Calculated properties

| formula | space group | case | theory | remark | result |
|---|---|---|---|---|---|
| 4H-SiC | P63mc | As on Si's site next to interstitial C, in its lowest form at each charge | DFT-HSE06 | not checked against measurements | change in defect formation energy at -1.5% volumetric strain under hydrostatic deformation, charge state 0 301 meV; change in defect formation energy at +1.5% volumetric strain under hydrostatic deformation, charge state 0 -294 meV; change in defect formation energy at -2% biaxial strain in the (001) plane for charge state 0 940 meV; change in defect formation energy at +2% biaxial strain in the (001) plane for charge state 0 -939 meV; ΔE_form (-1% strain, uniaxial stress ∥ [100], q = 0, most stable orientation) 34 meV; ΔE_form (+1% strain, uniaxial stress ∥ [100], q = 0, most stable orientation) -269 meV |
| (101) face of α-cristobalite (SiO₂) bearing 4.9 single silanols (≡Si–OH) per square nanometre | - | reaction O-H* + BH3 → O-BH2* + H2 (first ligand exchange), 1.63 nm² supercell | r²SCAN+rVV10 | - | E_HOMO − E_vac of the slab before the reaction step -8.31 eV; lowest unoccupied eigenvalue of the slab prior to the step (E_vac = 0) -1.60 eV; surface-normal dipole of the simulation cell at the TS minus that of the surface before reaction (positive outwards) -0.27 e Å |
| α-GaN | - | O substituting for N next to Sn substituting for Ga, ground-state configuration in each charge state | DD-r²SCAN | not checked against measurements | relaxation volume in charge state 0 9.7 Å3; biaxial strain coefficient of the formation energy, (001) plane, tensile strain positive, charge state q = 0 -219 meV/%; dE_f/dε for uniaxial stress ∥ [100] (ε > 0 in tension, q = 0, min. over orientations) -98 meV/%; maximum ∂E_form/∂ε over orientations, uniaxial tension along [100] with lateral relaxation, charge state 0 -25 meV/% |
| the gas-phase protolysis ScCp3 + CH3OH → Sc(CH3O)Cp2 + CpH | - | - | PBE0-D3(BJ)//ωB97X-D3(BJ) | the same calculation in ωB97M-V missed its lab check on activation energies | ΔH‡ (298 K, singlet path, vs. separated reactants) -33.2 kJ mol⁻¹ |
| H₃PO₄-mediated hydrolytic scission of the Si–O bond in aqueous SiF₃-OZr(OH)₃ (a molecular model of zirconium silicate) | - | extra explicit waters: 3, etchant: 1 M, mechanism: associative | ωB97M-V/C-PCM//B3LYP-D4 | this method missed its lab check; the metal has fewer neighbors than in many solids, so may react far more easily than its film; the metal may hold too few waters; forms with a further bridge, which can be much lower, were left out | Gibbs free energy of activation ΔG‡ at 25 °C for the greatest climb from the reactants or any previously reached minimum (whether or not on the path) 36.8 kJ mol⁻¹; base-10 logarithm of the per-bond Eyring rate in s⁻¹ at 25 °C and an etchant concentration of 1 mol L⁻¹ 6.3 |
| m-HfO₂ | - | C substituting for O next to Y substituting for Hf, charge +2, spin 1/2, on the O site with 3 Hf at a mean 2.08 Å, about C1 symmetry, nucleus: Y with 6 O at 2.14 to 2.29 Å and 1 C at 2.66 Å, part of the defect, 2.66 Å from the atom with the most spin | DFT-HSE06 | - | Voronoi atomic spin population ρ -0.001 electrons; Np↑ − Np↓ in the atom's PAW sphere -0.001 electrons; d-orbital spin population in the atom's PAW sphere -0.001 electrons; Nf↑ − Nf↓ in the atom's PAW sphere 0.001 electrons |
| adlayer of HfCp on Si-terminated HfSi(210) (axes b < c < a) | - | surface cell area 2.14 nm² | RPBE//rev-vdW-DF2 | not checked against measurements | average formation energy per adsorbate at a coverage of 0.5 nm⁻², relative to bulk Hf and gas-phase CH₄ and H₂ 5.69 eV; average formation energy per adsorbate at a coverage of 3.3 nm⁻², relative to bulk Hf and gas-phase CH₄ and H₂ 5.84 eV; average formation energy per adsorbate at a coverage of 3.7 nm⁻², relative to bulk Hf and gas-phase CH₄ and H₂ 5.87 eV; average formation energy per adsorbate at a coverage of 4.2 nm⁻², relative to bulk Hf and gas-phase CH₄ and H₂ 6.17 eV; average formation energy per adsorbate at a coverage of 4.7 nm⁻², relative to bulk Hf and gas-phase CH₄ and H₂ 6.37 eV |
| α-Al₂O₃ | R3̄c, rhombohedral | Ge substituting for Al next to Zr substituting for Al, charge +1, spin 1/2, about C3 symmetry, nucleus: O with 1 Ge at 1.82 Å and 3 Al at 1.88 to 2.06 Å, 1.82 Å from the atom with the most spin, mean of 3 alike | DD-PBE0 on HSE06 geometries | this charge is never the stable one | isotropic part of the ¹⁷O hyperfine tensor -51.7 MHz; anisotropic ¹⁷O hyperfine coupling constant b (A∥ = a + 2b) -9.14 MHz; ¹⁷O CQ -4.08 MHz; Voronoi atomic spin population ρ 0.051 electrons |
| a-In–Ga–Zn–O with cation ratio In:Ga:Zn = 2:1:2 | - | Zn atom (bonded to 5 O; 4.00 Å from the defect) at an O vacancy holding one H (charge -1; as H on metal; the missing O was bonded to 1 In, 1 Ga and 1 Zn; nearest metals Ga at 1.8 Å, Zn at 1.9 Å, Zn at 2.5 Å, In at 2.7 Å and Ga at 3.6 Å) | HSE06 on r²SCAN geometries | such values missed their lab check; a learned potential made the glass; it may ionize in a larger cell; metals trap two of the electrons, and in HSE06 such forms are almost never as stable as charge +1 | ⁶⁷Zn quadrupole coupling constant (C_Q) 17.0 MHz |
| Rh | Fm3̄m, cubic | Ar randomly substituted for Rh, 5.8 defects per 100 lattice sites | DFT-PBEsol | - | root-mean-square displacement of atoms from their ideal lattice positions 0.09 angstrom; largest principal strain against the perfect crystal at equal volume, in any cell, uncertain by up to 2 points 0.3 % |
| bcc Mo Σ3 (111)[11̄0] symmetric tilt grain boundary containing Ga solute | - | one impurity atom per 0.69 nm² | DFT-r2SCAN | only its sign was checked against measurements | Rice-Wang change in work of separation per solute atom, solute at its most stable site on either fracture surface (negative if embrittling) -0.78 eV; ΔW_sep (solute at its lowest-energy fracture-surface site) -0.18 J m-2 |
| Si–Si bond cleavage in the silicon cluster model SiH(OH)₂-SiH₃ by HF and H₃O⁺ in aqueous solution | - | 3 additional explicit water molecules, 1 M preassociated etchant, associative pathway | r²SCAN-D4/SMD//B3LYP-D4 | this method missed its lab check | ΔG of the reactant complex vs. separated reactants (25 °C) 13.8 kJ mol⁻¹; Gibbs activation energy ΔG‡ of TS1 measured from the separate reactants (2 H transfers with formation of the Si-F bond, 25 °C) 59.4 kJ mol⁻¹; free energy of intermediate 1 (adduct) at 25 °C with respect to the separated reactants 43.3 kJ mol⁻¹; Gibbs energy change from the separated reactants to transition state 2 (Si–Si bond scission) at 25 °C 99.8 kJ mol⁻¹; ΔG(IM2) relative to isolated reactants (bond cleaved, new group on central atom, T = 25 °C) 69.9 kJ mol⁻¹; ΔG of the product complex vs. separated reactants (25 °C) -107.1 kJ mol⁻¹ |
| the aqueous oxidation of the Ge-Ge bond of Ge(OGeH3)2(GeH3)-GeH3 (a cluster model of germanium under its native oxide) by peracetic acid | - | 3 further explicit waters, etchant at 1 mol/L, multistep oxidation | LC-ωPBE-D3(BJ)/SMD//B3LYP-D4 | this method missed its lab check; ωB97M-V's barriers for Ge and SiGe are far above those from measured etch rates | Gibbs free energy of activation ΔG‡ at 25 °C for the greatest climb from the reactants or any previously reached minimum 121.9 kJ mol⁻¹; base-10 logarithm of the per-bond Eyring rate in s⁻¹ at 25 °C and an etchant concentration of 1 mol L⁻¹ -8.6 |
| the reaction W(CH3)6* → W(CH3)5* + CH3* on Si-terminated tetragonal WSi2(112) precovered with 14.5 Si per nm² | - | 1.24 nm² cell | harmonic transition-state theory on RPBE//rev-vdW-DF2 | an adsorbed state may be short-lived; the search may have missed a lower arrangement of the layer; may be too fast, as any rise to the separated fragments isn't counted; the reactant is unbound in this method, so this means little | log10(k1/s⁻¹), forward step, T = 200 °C 13.0; log10(k1/s⁻¹), forward step, T = 300 °C 13.1; log10(k1/s⁻¹), forward step, T = 400 °C 13.1 |
| dissociation of adsorbed CH₃OH into adsorbed CH₃O and H on CO-precovered Ru(101̄5) (8.9 CO per nm²) | - | surface cell area 1.35 nm² | harmonic transition-state theory on r²SCAN+rVV10//rev-vdW-DF2 | the same calculation in rev-vdW-DF2 missed its lab check on clean surfaces' barriers; the layer rearranges into a higher form than its reference, and a lower one may exist; the search may have missed a lower arrangement of the layer | log10(k1/s⁻¹), forward step, T = 200 °C 7.5; log10(k1/s⁻¹), forward step, T = 300 °C 8.5; log10(k1/s⁻¹), forward step, T = 400 °C 9.3; log10 of the reverse rate constant in s⁻¹ at 300 °C, per site at unit coverages 4.3 |
| HfB2 | P6/mmm | interstitial Cl, another low site, Cl next to 1 B and 3 Hf, 1.28 Å from the nearest ideal B site | DFT-r2SCAN | rough, from a coarse k-mesh | defect relaxation volume 24.1 Å3 |
| amorphous In-Zn mixed oxide with a molar In-to-Zn ratio of 2:1 | - | Zn atom (neighbours O at 1.95, 1.97, 2.01 and 2.14 Å; nearest metal In at 3.12 Å), defect-free, melt-quenched sample 7 | DFT-r2SCAN | not checked against measurements; a learned potential made the glass | Zn 1s binding energy shift without final-state effects, relative to the Zn average in the defect-free film 0.10 eV |
| a-In–Ga–Zn–O with cation ratio In:Ga:Zn = 1:3:2 | - | Zn atom (bonded to 3 O and 1 H; to 4 O without the defect; 1.73 Å from the defect) at an O vacancy holding one H (charge +1; as H on metal; the missing O was bonded to 1 Ga and 3 Zn; nearest metals Zn at 1.9 Å, Zn at 1.9 Å, Ga at 2.4 Å, Zn at 3.0 Å and Ga at 3.4 Å) | LAK on r²SCAN geometries | such values missed their lab check; a learned potential made the glass | ⁶⁷Zn quadrupole coupling constant (C_Q) -12.2 MHz |
| Al3 Pt2 | P3̄m1, trigonal | isolated [0001] nanowire with a diameter of 1.25 nm, made, periodic Al₂₄Pt₁₆ cell of 40 atoms, current parallel to the wire, at 300 K | PBEsol + non-self-consistent spin-orbit coupling on rescaled r²SCAN geometries | not checked against measurements | conductance in the ballistic limit 6.72 G₀; specific ballistic conductance Gb/A 0.425 ×10¹⁵ S/m²; ballistic conductance per area normalized to the bulk value 1.40; conductivity relative to bulk at the same constant relaxation time 0.528 |
| amorphous Ga-Zn mixed oxide with a molar Ga-to-Zn ratio of 1:1 | - | O atom (bonded to 2 Ga and 1 Zn at 1.85 to 1.94 Å), defect-free, melt-quenched sample 4 | HSE06 on r²SCAN geometries | such values missed their lab check; a learned potential made the glass | C_Q (e²qQ/h) of ¹⁷O 5.72 MHz |
| Al | Fm3̄m, cubic | O adatom on the (111) surface, close-packed B step (triangular riser) of the non-reconstructed (332) vicinal face, 13.1 Å terrace width, O line density 1 per 8.5 Å of step | RPBE on rescaled PBEsol geometries | the same calculation in r2SCAN+rVV10 missed its lab check; the binding is too near zero to tell its sign | E_terrace − E_step (total energies at the most stable site of each kind, positive if the step is preferred) -0.02 eV; shift in step-edge energy per unit length for terrace-to-step transfer of oxygen 2 meV/Å; log₁₀ of the step/terrace Boltzmann population ratio per site at 25 °C (lowest-energy site of each, dilute limit) -0.3; log₁₀ of the step/terrace Boltzmann population ratio per site at 200 °C (lowest-energy site of each, dilute limit) -0.2; log₁₀ of the step/terrace Boltzmann population ratio per site at 400 °C (lowest-energy site of each, dilute limit) -0.1 |
| clean β-Si₃N₄(0001) surface | - | surface Si atom (bonded to 3 N, and to N of the adsorbate; 0.2 Å below the adsorbate-free surface's top heavy atom; one of 3 alike) beside intact adsorbed Hf(NEtMe)4, coverage = 0.67/nm2 | r²SCAN ΔSCF on r²SCAN+rVV10 geometries | its lab check passed, but had no case like this; the surface is metastable, as it has a lower form; partly dissociated, with a bond stretched by over 18% | Si 2p3/2 binding energy (referenced to the vacuum level of the adsorbate-free surface, calibrated to one measured line) 107.07 eV; binding energy offset of the silicon 2p3/2 photoemission peak from the substrate's own peak 0.26 eV; initial-state part of BE(Si 2p3/2) − BE(substrate Si 2p3/2) 0.34 eV; final-state relaxation term in BE(Si 2p3/2) − BE(substrate Si 2p3/2) -0.08 eV |